Computed values

LaSbTe3 (Ama2) | r²SCAN+rVV10 | density ρ: 6.69 g/cc | decomposition energy (negative if stable): 31 meV/atom | cohesive energy of the solid: 3.90 eV/atom | total DOS at the Fermi energy: 0.22 per eV per atom
W3As4Se12(0001) (P31m, No. 157) | r²SCAN+rVV10 | surface energy per unit area: 0.17 J m-2
CsFeMoO5 (Pnma) | r²SCANh | magnetic moment: 0.00 Bohr magnetons per atom
Cu24Fe2O15 (C2, No. 5) | r²SCAN+U | bulk modulus B0: 79 GPa